First-principles data

compound	symmetry	case	method	remark	surface energy [J/m2]	lab value
(010)-oriented SrCaPt2Cd surface	Imm2, No. 44	film thickness 11.7 Å	PBEsol	-	1.01	-
breithauptite (nickel antimonide)	P63/mmc, No. 194	(10-10)-oriented surface, film thickness 10.3 Å	PET-OMat-S (machine-learned potential)	-	0.89	-
(010)-oriented ordered Ga0.5Al0.5 surface	Cm, No. 8	film thickness 8.9 Å	PBEsol	-	0.90	-
(11-20)-oriented AuAgIn surface	R3m, No. 160	film thickness 6.2 Å	MACE-MPA-0 (machine-learned potential)	-	0.41	-
In2GaP3	I-4m2	(100) surface, 6.1 Å film	PBE	doubtful: it includes the strain energy of another functional's geometry	0.67	-
(0001)-oriented phenacite-type germanium nitride surface	-	film thickness 7.7 Å	PBE+D3(BJ)	doubtful: it includes the strain energy of another functional's geometry	2.27	-
ZrTi2N3	Immm	(001) surface, 9.3 Å film	PBE	-	2.69	-
rammelsbergite (NiAs2)	Pnnm	(100) surface, 4.7 Å film	PBE	-	1.30	-
(001)-oriented NaCl-type hafnium carbide surface	-	film thickness 9.3 Å	PET-MAD-S 1.6 (machine-learned potential)	-	1.82	HfC (phase not stated): mean surface energy 2.13 J/m² (1723 K, multiphase equilibrium)
(001)-oriented BaMoS4 surface	I41/a, No. 88	film thickness 8.1 Å	r2SCAN	-	0.18	-
(10-10)-oriented C14 Laves phase CaLi2 surface	P63/mmc, No. 194	film thickness 10.6 Å	PBEsol	-	0.55	-
(11-20)-oriented ordered W0.25Mo0.75N surface	P-6m2, No. 187	film thickness 4.3 Å	PBEsol	-	2.75	-